DFT results

Compound; Symmetry; System; Method; Result
Mo5 W2; -; (001)-oriented slab, approximately 10 Å thick, {411} in cubic notation, with tantalum replacing the outermost molybdenum; DFT-PBE; "mean distance to the nearest neighbour 2.663 Å; height between the outermost atoms 9.482 Å; distance from a replaced site to the nearest atom of the rest of the film 2.628 Å"
TaGaAs; C2; (001) surface, 18.0 Å film; DFT-PBEsol; "mean distance to the nearest neighbour 2.588 Å; distance between the film's outermost nuclei 16.43 Å; shortest distance between two atoms 2.535 Å"